First-principles data

compound & space group & system & functional & remark & result \\
\hline
gas-phase ion-pair formation e⁻ + SeH(vinyl) → SeH⁻ + C2H3⁺ + e⁻ & - & - & CCSD(T)//ωB97X-D3(BJ) & not checked against measurements & thermochemical threshold at 0 K 9.57 eV \\
the gas-phase dissociative ionization e⁻ + Ir(CO)(PH3) → Ir(CO)⁺ + PH3 + 2 e⁻ & - & - & B2GP-PLYP-D3(BJ)//ωB97X-D3(BJ) & not checked against measurements & thermochemical threshold at 0 K 10.66 eV \\
m-HfO2 & - & S_{O}–Sr_{Hf} pair, q = +4, 3-coordinate O site, point group C1 & RPBE at r2SCAN's lattice & - & average S–O bond length over 3 bonds to the defect S 1.571 angstrom \\
clean TiN(100) & - & reaction HfCl4 → HfCl3* + Cl* at a full inhibitor layer of bis(dimethylamino)dimethylsilane (bound by SiMe2(NMe2)2 → SiC4H12N* + C2H6N*; 1.1 per nm²), A = 1.78 nm² per cell & optB88-vdW//r2SCAN+rVV10 & not checked against measurements; includes a rearrangement of the surface; its electronic state is in doubt; other bonds change too & reaction energy from the separated reactants to the adsorbed products -2.35 eV \\
Zn(HO2)3(H2O)2⁻ (aq) & - & trigonal bipyramidal, singlet, ligand bound by 3 O, protonated at O ×3; ligand, in any protonation state: peroxide & B3LYP-D4/C-PCM with 12 explicit outer waters & - & average distance from zinc to the oxygen donor atoms of the ligand 2.009 angstrom; mean Zn–O(water) bond distance 2.212 angstrom; n_HB donated to outer-shell waters 4; number of hydrogen bonds accepted from outer-sphere water molecules 7 \\
Ga substituting for one Si atom at a depth of 4.4 Å in Si-terminated tetragonal WSi2(112) & - & - & rev-vdW-DF2 & this method missed its lab check on pure metals & substitutional incorporation energy (Ga source: gaseous GaH3 minus 3/2 H2, Si sink: crystalline Si) -0.84 eV \\
amorphous In-Ga-Zn oxide (In:Ga:Zn = 5:1:3) & - & O atom (bonded to 2 In and 1 Zn; 3.15 Å from the defect) at an O vacancy holding one H (charge +1; as H on metal; the missing O was bonded to 1 Ga and 2 Zn; nearest metals Ga at 1.8 Å, Zn at 2.0 Å, Zn at 2.3 Å, Zn at 2.9 Å and Zn at 3.2 Å) & DFT-r2SCAN & not checked against measurements; a learned potential made the glass; without the cell's charged background, about 0.2 eV higher per unit of positive charge; with the core hole its sign may differ & initial-state oxygen 1s core-electron binding energy minus its mean value in the film without defects -0.11 eV; initial-state ΔBE(O 1s) vs. the same atom without the defect 0.18 eV \\
Al6Re & Cmcm & - & RPBE + defect scattering theory & not checked against measurements; this defect holds the excess only below a site fraction of about 9e-05 at 400 °C; only the initial slope, as a whole at.% may add far less & ρ_0 per at.% excess Al (dilute limit, Re vacancies) 111 uOhm cm \\
InGaZnO4 & P2/m & V_{Zn}–V_{Zn} pair, Ga and Zn ordered in rows, charge -1, spin 1/2, about C1 symmetry, nucleus: O with 1 O at 1.31 Å and 1 Ga at 2.00 Å, 1.31 Å from the atom with the most spin & DFT-HSE06 & - & oxygen-17 hyperfine interaction tensor eigenvalue closest to zero 35.2 MHz; ¹⁷O A-tensor eigenvalue of intermediate magnitude 40.8 MHz; largest-magnitude principal value of the ¹⁷O hyperfine tensor -208 MHz; core contribution to the ¹⁷O Fermi contact term 68.1 MHz \\
bare (0001) face of ruthenium & - & bis(cyclopentadienyl)nickel adsorbed, A = 1.01 nm² per cell & rev-vdW-DF2//r2SCAN+rVV10 & this method missed its lab check on desorption; crowded by its periodic images; the adsorbed molecule has a nearly broken bond & molecular ΔE_ads (negative for binding) -3.86 eV \\
a-In-Zn-O (cation ratio In:Zn = 1:2) & - & O atom (neighbours Zn at 1.91 Å (which has 4 O), Zn at 2.00 Å (4 O), In at 2.15 Å (5 O), In at 2.27 Å (4 O); 2.49 Å from the defect) at an O vacancy holding one H (charge 0; as H on metal; the missing O was bonded to 1 In and 3 Zn; nearest metals In at 1.9 Å, Zn at 1.9 Å, In at 2.4 Å, In at 2.6 Å and Zn at 3.2 Å) & LAK on r2SCAN geometries & a learned potential made the glass; it may ionize in a larger cell; this form is never the stable one in HSE06 & local s spin magnetization inside the PAW sphere 0.007 electrons; p-electron spin moment of the atom within its PAW sphere 0.070 electrons \\
single Au atom on suspended single-layer 1H-MoSe2 with one V_Se in the top face & - & - & rev-vdW-DF2 on r2SCAN+rVV10 geometries & not checked against measurements & permeation barrier through the sheet from the upper side, relative to the adsorption site where the atom lands 5.13 eV; E_b(bottom→top) through the sheet, referenced to the landing site 3.02 eV \\
the aqueous cleavage of the Si-O bond of Si(OH)F2-OSiH3 (a cluster model of SiO2) by water (helped by F⁻) & - & 3 further explicit waters, etchant at 1 mol/L, associative path & LC-ωPBE-D3(BJ)/SMD//B3LYP-D4 & this method missed its lab check & Gibbs free energy of association of the separated reactants into the reactant complex at 25 °C 12.7 kJ mol⁻¹; Gibbs energy of activation for TS1 measured from the separated reactants (Si-O formation and H transfer, 25 °C) 44.3 kJ mol⁻¹; ΔG(INT) vs. separated reactants (adduct, 25 °C) 7.4 kJ mol⁻¹; ΔG_TS2 (Si-O breaking + H transfer, T = 25 °C, relative to the free reactants) 36.0 kJ mol⁻¹; G_rel of the product complex (25 °C, reference: infinitely separated reactants) 8.4 kJ mol⁻¹ \\
amorphous TiO2 film surface with an areal OH density of 4.1/nm² & - & reaction O-H* + SiMe3(NMe2) → O-SiMe3* + HNMe2 (SiMe3(NMe2) = (dimethylamino)trimethylsilane), surface cell area 1.46 nm², p = 10 Pa & transition-state theory on rev-vdW-DF2//r2SCAN+rVV10 & this method missed its lab check on sticking probabilities; one patch of a glass that a learned potential made & lg(r_net / s⁻¹) per site, competing pathways excluded, T = 150 °C 4.1; lg(r_net / s⁻¹) per site, competing pathways excluded, T = 250 °C 3.2; lg(r_net / s⁻¹) per site, competing pathways excluded, T = 350 °C 2.3; lg(r_net / s⁻¹) per site, competing pathways excluded, T = 450 °C 1.7 \\
gaseous WF5(SMe) & - & name: pentafluoro(methanethiolato)tungsten & ωB97M-V without VV10//ωB97X-D3(BJ) & not checked against measurements & electronic contribution to the mean static polarizability 12.5 Å3 \\
Mo on Ti's site in amorphous Ti47N33O20 & - & mean over sites & RPBE on r2SCAN geometries & not checked against measurements; a learned potential made the glass; sites were chosen for an easy hop of the host's atom & binding energy of the solute–V_Ti pair at neighbouring sites (positive = bound) -0.18 eV \\
gas-phase reaction BiBr3 + H2O → BiBr2(OH) + HBr & - & - & CCSD(T)//ωB97M-V & not checked against measurements; the saddle lies below the separated products; the barrier from the reactants' complex may be much higher & Δ‡H (one step, 298 K, from separated reactants) 56.7 kJ mol⁻¹ \\
isolated neutral Zn–Br atom pair & - & pair potential normalized to the Coulomb repulsion of the bare nuclei, lowest electronic state obtained & scalar-relativistic r2SCAN & not checked against measurements & screening function Φ(R = 0.6 Å) 0.0371; screening function Φ(R = 0.7 Å) 0.0251; screening function Φ(R = 0.8 Å) 0.0161; screening function Φ(R = 0.9 Å) 0.0106; screening function Φ(R = 1 Å) 0.00719; screening function Φ(R = 1.1 Å) 0.00496 \\
the gas-phase dissociation Rh(MeCp)(CO) → Rh(CO) + MeCp & - & - & r2SCAN-D4//ωB97X-D3(BJ) & not checked against measurements; a ground state's spin is unsure & BDE at 0 K 3.03 eV \\
amorphous InGaZnO_x (In/Ga/Zn molar ratio 5/1/6) & - & In atom (neighbours O at 2.07, 2.07, 2.09 and 2.13 Å; H at 2.28 Å; nearest metal Zn at 3.22 Å; 2.28 Å from the defect) at interstitial H (charge 0; as H on metal; nearest metals Zn at 1.7 Å, In at 2.3 Å, In at 2.5 Å, In at 3.1 Å and Zn at 3.2 Å) & HSE06 on r2SCAN geometries & a learned potential made the glass; the structure isn't a minimum in HSE06; this form is never the stable one in HSE06 & local s spin magnetization inside the PAW sphere -0.007 electrons; p-electron spin moment of the atom within its PAW sphere -0.003 electrons; local d spin magnetization in the PAW sphere 0.008 electrons \\
the aqueous cleavage of the Si-N bond of Si(NH2)3-N(SiH3)2 (a cluster model of silicon nitride) by HCl & - & 3 further explicit waters, etchant at 1 mol/L, its parts already together, direct path with no adduct & ωB97M-V/SMD//B3LYP-D4 & this method missed its lab check; probably overstates the barrier, as another protonated group would leave first; ωB97M-V's Si-N barriers are far below those from measured etch rates & Gibbs free energy barrier at 25 °C (largest rise from the reactants or any preceding minimum, including off-path minima) 164.9 kJ mol⁻¹; base-10 logarithm of the per-bond Eyring rate in s⁻¹ at 25 °C and a pre-associated etchant concentration of 1 mol L⁻¹ -16.1 \\
amorphous In-Ga oxide (In:Ga = 3:1) & - & O atom (bonded to 3 In and 1 Ga at 1.85 to 2.22 Å), defect-free, quenched sample 3 & DFT-r2SCAN & such values missed their lab check; a learned potential made the glass & oxygen-17 quadrupolar coupling C_Q 1.89 MHz; EFG asymmetry parameter η 0.55 \\
gas-phase dissociative electron attachment e⁻ + FeCp(OH) → Fe(OH)⁻ + Cp & - & - & B2GP-PLYP-D3(BJ)//ωB97X-D3(BJ) & not checked against measurements & thermochemical threshold at 0 K 2.51 eV \\
clean C54 TiSi2(001) surface & - & F atom (bonded to C; F-C 1.35 Å; one of 3 alike) of intact adsorbed hexafluoroacetylacetone (enol), areal coverage of 0.64 per square nanometer & PBEsol ΔSCF on r2SCAN+rVV10 geometries & not checked against measurements; the thin slab distorts; the surface is metastable, as it has a lower form & core-level F 1s binding-energy shift (relative to F bonded to C in gaseous Hhfac, 1.32 Å from its heavy neighbour, after adding the adsorbate-free surface's work function) -2.51 eV \\
cubic BAs & F-43m & point defect Hf_{B} & DFT-HSE06 & - & r_min(Hf–As), charge state q = +1 2.39 angstrom; displacement of Hf from the lattice site in charge state +1 1.06 angstrom; r_min(Hf–B), charge state q = 0 2.26 angstrom; displacement of Hf from the lattice site in charge state 0 1.82 angstrom; r_min(Hf–B), charge state q = -1 2.19 angstrom; displacement of Hf from the lattice site in charge state -1 1.95 angstrom \\
Rh/Rh(111), single adatom at an A-type step with alternating Rh and Ni edge atoms & - & - & r2SCAN+rVV10 & the slab's magnetism may be an artefact; the added element's arrangement is assumed & energy at the lower step edge relative to the terrace -1.171 eV \\
amorphous Zr2Al2O7 & - & reaction Zr-O + HF → Zr-F + H-O of one molecule with one Zr-O bond, at one 2.03 Å bond picked for a low transition state, with the attacked Zr bonded to 7 O, and the leaving O to 1 Al and 2 Zr at angles of 104° and 129° to the bond, in the product & r2SCAN+rVV10 & a learned potential made the glass; other bonds change too; the molecule falls apart with no barrier; the attacked bond doesn't fully break & interatomic distance from the attacked Zr center to the leaving-group O 2.22 angstrom; distance from the molecule-derived F to the attacked Zr site 2.62 angstrom; separation between the incoming molecule's F and the transferred H 2.03 angstrom; distance between the leaving O and the transferred H 1.01 angstrom \\
β-Si3N4 & - & point defect N_{Si}, M_tot = 1 μ_B at q = +2, M_tot = 0 μ_B at q = +1 & HISS & a lower electronic state was found; one vibration describes it poorly; such values missed their lab check & effective harmonic phonon energy of the q = +2 potential energy curve in the +2/+1 configuration coordinate diagram 49 meV; Huang–Rhys factor in charge state +1, starting from the geometry of charge state +2 21; effective harmonic phonon energy of the q = +1 potential energy curve in the +2/+1 configuration coordinate diagram 69 meV \\
O diffusion along the coincidence interface of Rh(111) with two sheets of graphene & - & matched at 13:16 surface cells, rotated by 13.9°, graphene strained by -1.6% and -1.6% & r2SCAN+rVV10 & the same calculation in r2SCAN missed its lab check; an idealized interface & relative energy of substitutional O, referenced to the most stable O state there 1.63 eV; relative energy of interstitial O, referenced to the most stable O state there 0.00 eV \\
isolated neutral Al–Fe atom pair & - & zero of energy at infinitely separated atoms, lowest electronic state obtained & scalar-relativistic ωB97M-V & not checked against measurements & interatomic potential at 0.15 Å 11429.7 eV; interatomic potential at 0.2 Å 6530.5 eV; interatomic potential at 0.25 Å 4158.6 eV; interatomic potential at 0.3 Å 2763.1 eV; interatomic potential at 0.35 Å 1860.5 eV; interatomic potential at 0.4 Å 1292.8 eV \\
Bi-doped Si3Ge (P-4m2, 1.5×10²¹ cm⁻³, 12.5% of Ge sites substituted) & - & ordered alloy, neutral dopants in a periodic supercell, undoped r2SCAN lattice parameters, without SOC & DFT-r2SCAN & the same calculation in HSE06 missed its lab check & Drude effective mass in the c direction of the dopant-free host with the same number of electrons in rigid bands 0.491 m₀; in-plane (⊥ c) electron optical mass for the rigid-band host at equal carrier concentration 0.447 m₀ \\
surface reaction cyclo[CH2CH2CH2CH2CH2]* → cyclo[CH2CH2CH2CH2CH]* + H* over the Si-terminated (10-12) plane of NbSi2 & - & - & RPBE//rev-vdW-DF2 & - & transition-state energy relative to the gas-phase reactant 1.77 eV \\